First-principles data

Formula & Case & Theory & Remark & ¹⁷⁷Hf principal hyperfine coupling constant (smallest in magnitude) [MHz] & Intermediate-magnitude principal value of the ¹⁷⁷Hf hyperfine tensor [MHz] & Largest-magnitude principal value of the ¹⁷⁷Hf hyperfine tensor [MHz] \\
\hline
m-hafnium oxide & Y_Hf–Sn_Hf center, charge +1, spin 1, about C1 symmetry, nucleus: Hf with 7 O at 2.01 to 2.34 Å, 3.8 Å from the atom with the most spin & HSE06 hybrid DFT & the isotropic part lacks core polarization & -11.9 & -13.2 & -13.7 \\